Ga₆In₂AsPSb₆ (Imm2) | HSE | formation energy: -0.27 eV/atom
Ba7In3O2 (P2/m), Y substituting for Ba (site 3 of 4), 1 in 14 | r2SCAN+D3(BJ)-ATM | density of states within about 0.4 eV of the Fermi level: 0.454 states/eV per atom
ordered Sn₀.₇₅Si₀.₂₅O₂ (P3m1) | GGA-PBEsol (remark: doubtful: the cell and its end members may not have kept one structure) | energy of mixing from SiO2 and SnO2 in the P63/mmc structure: 43.25 meV/atom
Zn₂Ca₃Si₄ (C2/m) | GGA-PBEsol | density of states within about 0.2 eV of the Fermi level: 0.306 states/eV per atom | shear modulus (Hill average): 45.36 GPa | Young's modulus (Hill average): 110.1 GPa | Poisson's ratio (Hill average): 0.214 | longitudinal speed of sound in a polycrystal: 6.143 km/s | transverse speed of sound in a polycrystal: 3.707 km/s
Cu₄Ag₂O₇F (C2), far pair | HSE | density of states within about 0.4 eV of the Fermi level: 0.256 states/eV per atom
Ga₂ZnIr₃(110) surface (P4/mmm), 4.3 Å film | GGA-PBEsol | work function: 5.02 eV
In₄Ag₂PdBa(101̄0) surface (R3̄m), 5.4 Å film | GGA-PBEsol | density of states within about 0.2 eV of the Fermi level: 0.469 states/eV per atom
EuAg5 (P6/mmm), La substituting for Eu, 1 in 6 | GGA-PBEsol | substitution energy: 0.14 eV
Pt₇V(100) surface (I4/mmm), 7.8 Å film | GGA-PBEsol | net magnetic moment: 0.00 μB/atom
Co₂TiP₂(112̄0) surface (P3̄m1), 3.6 Å film | PBEsol+SOC (remark: doubtful: it includes the strain energy of another functional's geometry) | surface energy: 2.15 J/m2
YGe (C2/c), neutral Ge-on-Y antisite, 32-atom cell, Ge-rich | DFT-LDA (remark: doubtful: it includes the strain energy of another functional's geometry) | formation energy: 1.18 eV
LaAgZn2 (Fm-3m), neutral La vacancy, 32-atom cell | r²SCAN | density of states within about 0.4 eV of the Fermi level: 0.553 states/eV per atom